- trigonal ordered SnSSe0.75Te0.25 in P3m1, no. 156: DFT-LDA cell volume per atom 23.7 Å³ per atom